Task: estimate the r²SCAN result for a Zn atom (bonded to 3 O; to 4 O without the defect; 2.96 Å from the defect) at interstitial H (charge -1; as a hydroxyl; nearest metals Ga at 2.4 Å, Zn at 2.5 Å, Zn at 2.5 Å, Zn at 2.7 Å and Zn at 2.7 Å) in amorphous Ga-Zn-O with Ga:Zn = 1:2 (remark: not checked against measurements; a learned potential made the glass; metals trap two of the electrons, and in HSE06 such forms are almost never as stable as charge +1; includes a lasting rearrangement of the glass; without the cell's charged background, about 0.2 eV higher per unit of positive charge; with the core hole its sign may differ).
Answer: initial-state Zn 1s core-level binding energy shift relative to the Zn average in the defect-free film 0.94 eV and defect-induced initial-state shift in the Zn 1s binding energy of the same atom 0.43 eV

Q: What does r²SCAN give for a Zn atom (neighbours O at 1.95, 1.98 and 2.04 Å; H at 1.67 Å; nearest metal Zn at 2.71 Å; 1.67 Å from the defect) at an O vacancy holding one H (charge -1; as H on metal; the missing O was bonded to 4 Zn; nearest metals Zn at 1.6 Å, Zn at 1.6 Å, Zn at 1.8 Å, Zn at 2.1 Å and Zn at 3.3 Å) in amorphous In-Zn-O with In:Zn = 1:2 (remark: not checked against measurements; a learned potential made the glass; it may ionize in a larger cell; metals trap two of the electrons, and in HSE06 such forms are almost never as stable as charge +1; without the cell's charged background, about 0.2 eV higher per unit of positive charge; with the core hole its sign may differ)?
A: The initial-state Zn 1s core-level binding energy shift relative to the Zn average in the defect-free film is 0.56 eV and the defect-induced initial-state shift in the Zn 1s binding energy of the same atom is 0.65 eV.

Q: What does r²SCAN give for a Zn atom (bonded to 4 O; 3.92 Å from the defect) at an O vacancy holding one H (charge -1; as H on metal; the missing O was bonded to 2 In, 1 Ga and 1 Zn; nearest metals In at 2.0 Å, In at 2.2 Å, Zn at 2.5 Å, Ga at 3.0 Å and Zn at 3.1 Å) in amorphous oxide with a metal composition of In:Ga:Zn = 2:1:3 (remark: not checked against measurements; a learned potential made the glass; metals trap two of the electrons, and in HSE06 such forms are almost never as stable as charge +1; without the cell's charged background, about 0.2 eV higher per unit of positive charge; with the core hole its sign may differ)?
A: The initial-state Zn 1s core-level binding energy shift relative to the Zn average in the defect-free film is -0.49 eV and the defect-induced initial-state shift in the Zn 1s binding energy of the same atom is -0.10 eV.

Task: estimate the r²SCAN result for a Zn atom (bonded to 3 O; to 4 O without the defect; 2.01 Å from the defect) at an O vacancy holding one H (charge -1; as H on metal; the missing O was bonded to 1 Ga and 3 Zn; nearest metals Zn at 1.5 Å, Ga at 1.7 Å, Zn at 2.0 Å, Zn at 2.3 Å and Ga at 3.4 Å) in amorphous oxide with a metal composition of In:Ga:Zn = 1:3:6 (remark: not checked against measurements; a learned potential made the glass; metals trap two of the electrons, and in HSE06 such forms are almost never as stable as charge +1; without the cell's charged background, about 0.2 eV higher per unit of positive charge; with the core hole its sign may differ).
Answer: initial-state Zn 1s core-level binding energy shift relative to the Zn average in the defect-free film 0.45 eV and defect-induced initial-state shift in the Zn 1s binding energy of the same atom 0.20 eV

Task: estimate the r²SCAN result for a Zn atom (with a share of the trapped electrons; neighbours O at 1.95, 2.00 and 2.09 Å; nearest metal Zn at 2.59 Å; 4.69 Å from the defect) at interstitial H (charge -1; as a hydroxyl; nearest metals Zn at 2.3 Å, Zn at 2.5 Å, Zn at 2.5 Å, Zn at 2.6 Å and Ga at 2.9 Å) in amorphous oxide with a metal composition of In:Ga:Zn = 1:1:4 (remark: not checked against measurements; a learned potential made the glass; it may ionize in a larger cell; metals trap two of the electrons, and in HSE06 such forms are almost never as stable as charge +1; includes a lasting rearrangement of the glass; without the cell's charged background, about 0.2 eV higher per unit of positive charge; with the core hole its sign may differ).
Answer: initial-state Zn 1s core-level binding energy shift relative to the Zn average in the defect-free film 0.76 eV and defect-induced initial-state shift in the Zn 1s binding energy of the same atom 0.65 eV

Task: estimate the r²SCAN result for a Zn atom (bonded to 4 O; 3.18 Å from the defect) at interstitial H (charge +1; as a hydroxyl; nearest metals Zn at 2.3 Å, Zn at 2.5 Å, In at 2.6 Å, In at 2.9 Å and Zn at 2.9 Å) in amorphous In-Zn-O with In:Zn = 1:3 (remark: not checked against measurements; a learned potential made the glass; includes a lasting rearrangement of the glass; without the cell's charged background, about 0.2 eV higher per unit of positive charge; with the core hole its sign may differ).
Answer: initial-state Zn 1s core-level binding energy shift relative to the Zn average in the defect-free film -0.09 eV and defect-induced initial-state shift in the Zn 1s binding energy of the same atom 0.07 eV

Task: estimate the r²SCAN result for a Zn atom (bonded to 4 O; to 5 O without the defect; 2.76 Å from the defect) at interstitial H (charge +1; as a hydroxyl; nearest metals Zn at 2.4 Å, Ga at 2.7 Å, Zn at 2.8 Å, Ga at 2.8 Å and Zn at 2.9 Å) in amorphous InGaZnO4 with a low mass density of 5.53 g cm⁻³ (remark: not checked against measurements; a learned potential made the glass; without the cell's charged background, about 0.2 eV higher per unit of positive charge; with the core hole its sign may differ).
Answer: initial-state Zn 1s core-level binding energy shift relative to the Zn average in the defect-free film 0.24 eV and defect-induced initial-state shift in the Zn 1s binding energy of the same atom 0.10 eV

Task: estimate the r²SCAN result for a Zn atom (bonded to 4 O; 3.31 Å from the defect) at an O vacancy holding two H (charge 0; as two H on metals; the missing O was bonded to 2 In and 2 Zn; nearest metals Zn at 1.9 Å, In at 2.2 Å, In at 2.5 Å, Zn at 2.7 Å and Zn at 3.6 Å) in amorphous In-Zn-O with In:Zn = 1:5 (remark: not checked against measurements; a learned potential made the glass; with the core hole its sign may differ).
Answer: initial-state Zn 1s core-level binding energy shift relative to the Zn average in the defect-free film 0.24 eV and defect-induced initial-state shift in the Zn 1s binding energy of the same atom 0.02 eV

Q: What does r²SCAN give for a Zn atom (bonded to 4 O; 3.35 Å from the defect) at an O vacancy holding one H (charge -1; as H on metal; the missing O was bonded to 1 In and 2 Zn; nearest metals Zn at 1.7 Å, Zn at 1.9 Å, In at 2.1 Å, Zn at 3.3 Å and Zn at 3.5 Å) in amorphous In-Zn-O with In:Zn = 1:1 (remark: not checked against measurements; a learned potential made the glass; it may ionize in a larger cell; metals trap two of the electrons, and in HSE06 such forms are almost never as stable as charge +1; without the cell's charged background, about 0.2 eV higher per unit of positive charge; with the core hole its sign may differ)?
A: The initial-state Zn 1s core-level binding energy shift relative to the Zn average in the defect-free film is -0.14 eV and the defect-induced initial-state shift in the Zn 1s binding energy of the same atom is 0.06 eV.

Task: estimate the r²SCAN result for a Zn atom (bonded to 4 O; 2.35 Å from the defect) at interstitial H (charge -1; as a hydroxyl; nearest metals Zn at 2.4 Å, Ga at 2.4 Å, Zn at 2.4 Å, Zn at 2.6 Å and Ga at 3.2 Å) in amorphous Ga-Zn-O with Ga:Zn = 1:1 (remark: not checked against measurements; a learned potential made the glass; metals trap two of the electrons; includes a lasting rearrangement of the glass; without the cell's charged background, about 0.2 eV higher per unit of positive charge; with the core hole its sign may differ).
Answer: initial-state Zn 1s core-level binding energy shift relative to the Zn average in the defect-free film 0.00 eV and defect-induced initial-state shift in the Zn 1s binding energy of the same atom -0.11 eV

Q: What does r²SCAN give for a Zn atom (bonded to 5 O; to 4 O without the defect; 3.57 Å from the defect) at an O vacancy (charge 0; the missing O was bonded to 1 Ga and 2 Zn; nearest metals Zn at 1.6 Å, Zn at 1.6 Å, Ga at 1.6 Å, Zn at 3.2 Å and Zn at 3.4 Å) in amorphous Ga-Zn-O with Ga:Zn = 1:5 (remark: not checked against measurements; a learned potential made the glass; with the core hole its sign may differ)?
A: The initial-state Zn 1s core-level binding energy shift relative to the Zn average in the defect-free film is -0.37 eV and the defect-induced initial-state shift in the Zn 1s binding energy of the same atom is 0.04 eV.

Q: What does r²SCAN give for a Zn atom (bonded to 3 O and 1 H; to 4 O without the defect; 1.68 Å from the defect) at an O vacancy holding two H (charge 0; as two H on metals; the missing O was bonded to 1 In, 1 Ga and 2 Zn; nearest metals In at 2.1 Å, Zn at 2.1 Å, Zn at 2.1 Å, Ga at 2.5 Å and Zn at 3.4 Å) in amorphous oxide with a metal composition of In:Ga:Zn = 1:1:2 (remark: not checked against measurements; a learned potential made the glass; with the core hole its sign may differ)?
A: The initial-state Zn 1s core-level binding energy shift relative to the Zn average in the defect-free film is 0.39 eV and the defect-induced initial-state shift in the Zn 1s binding energy of the same atom is 0.30 eV.

Task: estimate the r²SCAN result for a Zn atom (bonded to 4 O; 3.67 Å from the defect) at an O vacancy holding two H (charge +2; as one H on metal and a hydroxyl; the missing O was bonded to 2 In, 1 Ga and 1 Zn; nearest metals In at 2.2 Å, Zn at 2.2 Å, In at 2.3 Å, Ga at 2.3 Å and In at 3.4 Å) in amorphous oxide with a metal composition of In:Ga:Zn = 5:1:3 (remark: not checked against measurements; a learned potential made the glass; without the cell's charged background, about 0.2 eV higher per unit of positive charge; with the core hole its sign may differ).
Answer: initial-state Zn 1s core-level binding energy shift relative to the Zn average in the defect-free film 0.21 eV and defect-induced initial-state shift in the Zn 1s binding energy of the same atom 0.27 eV

Q: What does r²SCAN give for a Zn atom (bonded to 3 O; to 4 O without the defect; 1.83 Å from the defect) at an O vacancy (charge 0; the missing O was bonded to 2 In and 2 Zn; nearest metals Zn at 1.8 Å, In at 1.9 Å, Zn at 2.1 Å, In at 2.4 Å and Ga at 3.4 Å) in amorphous oxide with a metal composition of In:Ga:Zn = 4:2:3 (remark: not checked against measurements; a learned potential made the glass; with the core hole its sign may differ)?
A: The initial-state Zn 1s core-level binding energy shift relative to the Zn average in the defect-free film is 0.69 eV and the defect-induced initial-state shift in the Zn 1s binding energy of the same atom is 0.59 eV.

Task: estimate the r²SCAN result for a Zn atom (bonded to 4 O; 2.67 Å from the defect) at an O vacancy holding one H (charge +1; as H on metal; the missing O was bonded to 3 In and 1 Zn; nearest metals In at 2.1 Å, In at 2.2 Å, In at 2.5 Å, Zn at 2.7 Å and In at 3.6 Å) in amorphous In-Zn-O with In:Zn = 2:1 (remark: not checked against measurements; a learned potential made the glass; includes a lasting rearrangement of the glass; without the cell's charged background, about 0.2 eV higher per unit of positive charge; with the core hole its sign may differ).
Answer: initial-state Zn 1s core-level binding energy shift relative to the Zn average in the defect-free film 0.40 eV and defect-induced initial-state shift in the Zn 1s binding energy of the same atom 0.15 eV

Task: estimate the r²SCAN result for a Zn atom (bonded to 4 O; 3.63 Å from the defect) at interstitial H (charge -1; as H on metal; nearest metals Zn at 1.7 Å, In at 1.8 Å, Ga at 2.8 Å, Ga at 2.9 Å and Ga at 3.4 Å) in amorphous oxide with a metal composition of In:Ga:Zn = 1:4:1 (remark: not checked against measurements; a learned potential made the glass; usually not the lowest form at this charge; without the cell's charged background, about 0.2 eV higher per unit of positive charge; with the core hole its sign may differ).
Answer: initial-state Zn 1s core-level binding energy shift relative to the Zn average in the defect-free film -0.39 eV and defect-induced initial-state shift in the Zn 1s binding energy of the same atom 0.12 eV

Q: What does r²SCAN give for a Zn atom (bonded to 4 O; 3.26 Å from the defect) at interstitial H (charge -1; as H on metal; nearest metals In at 1.8 Å, In at 2.0 Å, Zn at 2.4 Å, Zn at 2.7 Å and In at 3.2 Å) in amorphous oxide with a metal composition of In:Ga:Zn = 2:1:2 (remark: not checked against measurements; a learned potential made the glass; usually not the lowest form at this charge; without the cell's charged background, about 0.2 eV higher per unit of positive charge; with the core hole its sign may differ)?
A: The initial-state Zn 1s core-level binding energy shift relative to the Zn average in the defect-free film is -0.20 eV and the defect-induced initial-state shift in the Zn 1s binding energy of the same atom is 0.12 eV.

Q: What does r²SCAN give for a Zn atom (bonded to 4 O; 2.67 Å from the defect) at interstitial H (charge +1; as a hydroxyl; nearest metals In at 2.3 Å, In at 2.5 Å, In at 2.6 Å, Zn at 2.7 Å and In at 2.8 Å) in amorphous oxide with a metal composition of In:Ga:Zn = 3:2:1 (remark: not checked against measurements; a learned potential made the glass; without the cell's charged background, about 0.2 eV higher per unit of positive charge; with the core hole its sign may differ)?
A: The initial-state Zn 1s core-level binding energy shift relative to the Zn average in the defect-free film is 0.29 eV and the defect-induced initial-state shift in the Zn 1s binding energy of the same atom is 0.07 eV.

Task: estimate the r²SCAN result for a Zn atom (bonded to 4 O; 2.57 Å from the defect) at interstitial H (charge +1; as a hydroxyl; nearest metals Ga at 2.5 Å, Zn at 2.5 Å, Zn at 2.6 Å, In at 2.8 Å and Ga at 3.0 Å) in amorphous oxide with a metal composition of In:Ga:Zn = 1:2:1 (remark: not checked against measurements; a learned potential made the glass; without the cell's charged background, about 0.2 eV higher per unit of positive charge; with the core hole its sign may differ).
Answer: initial-state Zn 1s core-level binding energy shift relative to the Zn average in the defect-free film 0.46 eV and defect-induced initial-state shift in the Zn 1s binding energy of the same atom 0.12 eV

Task: estimate the r²SCAN result for a Zn atom (bonded to 4 O; 2.42 Å from the defect) at an O vacancy holding one H (charge +1; as H on metal; the missing O was bonded to 2 Ga and 1 Zn; nearest metals Ga at 1.8 Å, Ga at 2.2 Å, Zn at 2.4 Å, Ga at 2.9 Å and Ga at 3.1 Å) in amorphous Ga-Zn-O with Ga:Zn = 5:1 (remark: not checked against measurements; a learned potential made the glass; without the cell's charged background, about 0.2 eV higher per unit of positive charge; with the core hole its sign may differ).
Answer: initial-state Zn 1s core-level binding energy shift relative to the Zn average in the defect-free film 0.04 eV and defect-induced initial-state shift in the Zn 1s binding energy of the same atom 0.43 eV